Computed values

## VCr2Sn in Fm-3m
PBEsol results
remark: doubtful
lowest q = 0 optical phonon frequency ν_opt (minus sign if imaginary): 190.4 cm-1

## Fe2CoPt5Ni2 in P4mm
PET-OMat-S (machine-learned potential) results
lowest q = 0 optical phonon frequency ν_opt (minus sign if imaginary): 42.95 cm-1

## InGaNSb in No. 25
SevenNet-0 (machine-learned potential) results
remark: doubtful: it relaxed to a cell whose proportions differ from the given one's by over 8%
lowest q = 0 optical phonon frequency ν_opt (minus sign if imaginary): 42.67 cm-1

## Sn3C2Ge in Cm
MACE-MPA-0 (machine-learned potential) results
lowest q = 0 optical phonon frequency ν_opt (minus sign if imaginary): 51.06 cm-1

## Be2BVO6 in No. 146
PET-OMat-S (machine-learned potential) results
lowest q = 0 optical phonon frequency ν_opt (minus sign if imaginary): 167.0 cm-1

## IrCu2Al in No. 123
MACE-MPA-0 (machine-learned potential) results
lowest q = 0 optical phonon frequency ν_opt (minus sign if imaginary): 143.9 cm-1

## MgSiO3 in R3c
rigid-ion Morse (force field) results
lowest q = 0 optical phonon frequency ν_opt (minus sign if imaginary): 199.9 cm-1

## TiPd6Ge3Si3 in No. 187
PET-OMat-S (machine-learned potential) results
lowest q = 0 optical phonon frequency ν_opt (minus sign if imaginary): -109.2 cm-1

## ordered Sc0.5In0.5N in No. 156
PBE results
lowest q = 0 optical phonon frequency ν_opt (minus sign if imaginary): 119.2 cm-1
direction-averaged optical dielectric constant: 6.950
isotropically averaged refractive index n(λ → ∞): 2.636

## Pt2PdRuGe2Si2 in No. 6
MACE-MPA-0 (machine-learned potential) results
lowest q = 0 optical phonon frequency ν_opt (minus sign if imaginary): 63.78 cm-1

## MgAl2 in Fd-3m, +0.75% biaxial strain in the (001) plane
MEAM (force field) results
lowest q = 0 optical phonon frequency ν_opt (minus sign if imaginary): 124.1 cm-1

## Pb2LaNbO6 in P4/mmm
MACE-MPA-0 (machine-learned potential) results
lowest q = 0 optical phonon frequency ν_opt (minus sign if imaginary): -314.9 cm-1